{"compound": "in-plane Al-vacancy migration at the Σ3(112)[1-10] symmetric tilt GB in RhAl (CsCl type)", "method": "RPBE", "remark": "not checked against measurements", "migration energy along [1-10] [eV]": 1.58, "migration energy along [11-1] [eV]": 2.06, "migration barrier along the easiest direction, referenced to bulk [eV]": -0.37, "migration barrier in the easiest direction minus the bulk's, plus the segregation energy [eV]": -0.16}
{"compound": "W2C", "space_group": "P-31m, No. 162", "system": "Co diffusion by exchange with a vacancy, on the W sublattice, in a pair with one W vacancy", "method": "r2SCAN", "remark": "not checked against measurements; a lower path may be missing; activation energies built on it missed their lab check", "migration energy along [001] [eV]": 2.77, "E_m (3D), upper bound [eV]": 2.86, "energy of the highest solute–vacancy exchange transition state above the lowest-energy solute–vacancy pair [eV]": 1.44}
{"compound": "β-SiC", "system": "vacancy-mediated N diffusion on the C sublattice, path: the lowest for long-range travel, charge +1", "method": "r2SCAN", "remark": "not checked against measurements", "activation energy for migration [eV]": 4.04}
{"compound": "Al8Mo3", "space_group": "C2/m", "system": "interstitial Al, cell with β = 101°", "method": "RPBE", "remark": "the same calculation in r2SCAN missed its lab check on diffusion in compounds", "energy barrier for migration in the a direction, E_m [eV]": 1.21, "total activation enthalpy of diffusion along [100], ΔH_f + ΔH_m, at stoichiometry and 300 °C [eV]": 4.86, "migration barrier along b [eV]": 0.08, "E_f + E_m for diffusion along [010], stoichiometric crystal at 300 °C [eV]": 3.72}
{"compound": "orthorhombic NiSi", "space_group": "Pnma, No. 62", "system": "C interstitial migration, path: the lowest for long-range travel along one line", "method": "PBEsol", "remark": "not checked against measurements", "activation energy for migration [eV]": 0.92}
{"compound": "Al2La", "space_group": "Fd-3m, No. 227", "system": "point defect V_La", "method": "RPBE", "remark": "the same calculation in r2SCAN missed its lab check on diffusion in compounds", "activation energy for migration [eV]": 0.56, "activation energy for diffusion (formation + migration), stoichiometric crystal at 300 °C [eV]": 1.81}
{"compound": "cassiterite (SnO2)", "system": "H interstitial migration, path: the lowest for long-range travel along one line, charge +1", "method": "r2SCAN", "remark": "not checked against measurements", "activation energy for migration [eV]": 0.76, "pressure derivative of the migration barrier, dE_m/dP [Å³]": -0.7, "slope of migration energy vs. tensile biaxial strain in the (001) plane [meV/%]": 5, "minimum strain derivative of the migration barrier over orientations, uniaxial stress along [100] (tensile strain positive) [meV/%]": -19, "highest change in migration barrier per unit tensile strain over all orientations, uniaxial stress along [100] [meV/%]": 22}
{"compound": "rutile GeO2", "space_group": "P42/mnm, No. 136", "system": "As interstitial migration, path: the lowest for long-range travel along one line, charge +3", "method": "r2SCAN", "remark": "not checked against measurements", "activation energy for migration [eV]": 1.91}
{"compound": "Ru", "space_group": "P63/mmc, No. 194", "system": "Mo diffusion by exchange with a vacancy, on the Ru sublattice, in a pair with one Ru vacancy", "method": "PBEsol on r²SCAN geometries", "remark": "not checked against measurements", "migration energy for three-dimensional diffusion [eV]": 2.40, "energy of the highest solute–vacancy exchange transition state above the lowest-energy solute–vacancy pair [eV]": 1.64, "solute–vacancy binding enthalpy at 0 K (positive when the pair is bound) [eV]": 0.02}
{"compound": "Al adatom on the Al-terminated D0_22 Al3V(001) surface", "system": "unreconstructed surface, lowest-energy termination", "method": "RPBE", "remark": "the same calculation in r2SCAN missed its lab check on pure metals' adatoms; this ideal face wouldn't be stable in equilibrium", "hopping barrier [eV]": 0.71}
{"compound": "TaC", "space_group": "Fm-3m, No. 225", "system": "Ag diffusion by exchange with a vacancy, on the Ta sublattice, in a pair with one Ta vacancy", "method": "r2SCAN", "remark": "not checked against measurements; activation energies built on it missed their lab check", "migration energy for three-dimensional diffusion [eV]": 4.60, "energy of the highest solute–vacancy exchange transition state above the lowest-energy solute–vacancy pair [eV]": 0.67}
{"compound": "silicon vacancy on the silicon-terminated (10-11) face of C40-type VSi2", "system": "lowest-energy surface reconstruction found within the (1×1) cell", "method": "PBEsol", "remark": "the same calculation in r2SCAN missed its lab check on pure metals' adatoms; uses lower magnetic states in which it wasn't relaxed; this form of the face wouldn't be stable in equilibrium; the path runs obliquely to this direction", "migration energy along [010] [eV]": 1.31, "E_f + E_m, diffusion ∥ [010], stoichiometric, 300 °C [eV]": 1.65, "diffusion barrier E_m perpendicular to [010] [eV]": 1.31, "diffusion activation energy normal to [010], including the defect formation energy, for the stoichiometric crystal at 300 °C [eV]": 1.65}
{"compound": "CuAu-I ordered InGaAs2", "space_group": "P-4m2", "system": "Hf migration by the interstitial mechanism, an ordered alloy, path: the lowest for long-range travel within one plane, charge +2", "method": "HSE06", "remark": "not checked against measurements", "activation energy for migration [eV]": 1.17}
{"compound": "NiAl", "space_group": "Pm-3m, No. 221", "system": "Cu diffusion by exchange with a vacancy, on the Ni sublattice, in a pair with one Ni vacancy", "method": "RPBE on r²SCAN geometries", "remark": "not checked against measurements; an upper bound; activation energies built on it missed their lab check", "migration energy for three-dimensional diffusion [eV]": 2.44, "energy of the highest solute–vacancy exchange transition state above the lowest-energy solute–vacancy pair [eV]": 1.70}
{"compound": "Al6Re", "space_group": "Cmcm, No. 63", "system": "V_AlV_Re", "method": "RPBE", "remark": "the same calculation in r2SCAN missed its lab check on diffusion in compounds; a lower path may exist; may depend on the cell's size", "migration barrier along c [eV]": 2.71, "activation enthalpy for diffusion parallel to c, ΔH_f + ΔH_m, at stoichiometry and 300 °C [eV]": 4.40}
{"compound": "diffusion of the Ni self-interstitial in bulk NiSi2", "method": "PBEsol", "remark": "the same calculation in r2SCAN missed its lab check; a path might leave an antisite behind", "diffusion barrier [eV]": 1.60}